Q: What does r²SCAN give for monoclinic BaBiO3 [C2/m] (+0.5% uniaxial strain along [010])?
A: The distance from Bi to its farthest first-shell neighbor is 2.300 Å and the average transverse strain is -0.133 %.

Q: What does PBEsol give for kyawthuite (BiSbO$_4$) (+1% isotropic strain within the (001) plane)?
A: The distance from Bi to its farthest first-shell neighbor is 2.312 Å and the lattice strain Δd/d$_0$ of the (001) planes is -1.091 %.

Q: What does PBE+D3(BJ) give for demicheleite-(Br) (BiSBr)?
A: The distance from Bi to its farthest first-shell neighbor is 3.044 Å.

Q: What does PBEsol give for In$_3$GaSbBi$_3$ [Pmm2] (-0.5% [100] uniaxial strain)?
A: The distance from Bi to its farthest first-shell neighbor is 3.133 Å and the average transverse strain is 0.220 %.

Q: What does PBE+D3(BJ) give for Zn$_3$Bi$_2$S$_2$Cl$_8$ [C2/m] (-1% isotropic strain within the (001) plane)?
A: The distance from Bi to its farthest first-shell neighbor is 3.063 Å and the lattice strain Δd/d$_0$ of the (001) planes is 0.902 %.

Task: estimate the PBEsol result for In$_3$GaBi$_4$ [Pmm2].
Answer: distance from Bi to its farthest first-shell neighbor 3.850 Å

Q: What does rev-vdW-DF2 give for Pb$_2$BiTaO$_6$ [Pmm2]?
A: The distance from Bi to its farthest first-shell neighbor is 2.361 Å.

Q: What does PBE+D3(BJ) give for BiVS$_4$ [P2/m] (+0.75% [010] uniaxial strain)?
A: The distance from Bi to its farthest first-shell neighbor is 2.723 Å and the average transverse strain is -0.144 %.

Q: What does rev-vdW-DF2 give for BiCoO$_2$S [Pmm2] (at a pressure of 3 GPa)?
A: The distance from Bi to its farthest first-shell neighbor is 2.842 Å and the volumetric strain is -4.280 %.

Task: estimate the PBE+D3(BJ) result for Bi$_3$SbTe$_6$ [Cm] (-2% isotropic strain within the (100) plane).
Answer: distance from Bi to its farthest first-shell neighbor 3.231 Å and lattice strain Δd/d$_0$ of the (100) planes 2.210 %

Q: What does PBE give for Cu2BiSbS4 [P21/m] (+2.4% uniaxial strain along [010])?
A: The distance from Bi to its farthest first-shell neighbor is 2.699 Å and the average transverse strain is -0.734 %.

Task: estimate the rev-vdW-DF2 result for Bi$_2$FeAlO$_6$ [Pmm2] (+1% isotropic strain within the (001) plane) (remark: not the ground state).
Answer: distance from Bi to its farthest first-shell neighbor 2.335 Å and lattice strain Δd/d$_0$ of the (001) planes -1.204 %

Q: What does PBE give for emplectite CuBiS$_2$ (+1.5% [100] uniaxial strain)?
A: The distance from Bi to its farthest first-shell neighbor is 2.708 Å and the average transverse strain is -0.394 %.

Task: estimate the PBEsol result for Bi-IV (-1.6% isotropic strain within the (001) plane).
Answer: distance from Bi to its farthest first-shell neighbor 3.639 Å and lattice strain Δd/d$_0$ of the (001) planes 1.575 %

Task: estimate the PBE+D3(BJ) result for Bi$_2$Sb$_2$P$_3$I$_3$ [Cm] (+1% isotropic strain within the (001) plane).
Answer: distance from Bi to its farthest first-shell neighbor 2.679 Å and lattice strain Δd/d$_0$ of the (001) planes -1.347 %

Task: estimate the PBE result for ZnBi2O6 [Pmn21] (-1.2% uniaxial strain along [010]).
Answer: distance from Bi to its farthest first-shell neighbor 2.213 Å and average transverse strain 0.308 %

Task: estimate the PBE result for Bi$_4$AsO$_4$Br [C2/m] (at a pressure of 2 GPa).
Answer: distance from Bi to its farthest first-shell neighbor 2.407 Å and volumetric strain -3.925 %

Task: estimate the PBEsol result for BiSb$_3$SeTe$_5$ [Imm2].
Answer: distance from Bi to its farthest first-shell neighbor 3.154 Å

Task: estimate the PBE result for BiSbS3 [C2] (+1.2% biaxial strain in the (100) plane).
Answer: distance from Bi to its farthest first-shell neighbor 2.642 Å and lattice strain Δd/d$_0$ of the (100) planes -0.733 %

Task: estimate the PBE result for Ba$_2$ZnBiSb [Ima2].
Answer: distance from Bi to its farthest first-shell neighbor 2.887 Å

Task: estimate the PBE result for Ni$_3$Bi$_4$ [C2/m] (+1% isotropic strain within the (001) plane).
Answer: distance from Bi to its farthest first-shell neighbor 2.832 Å and lattice strain Δd/d$_0$ of the (001) planes -1.179 %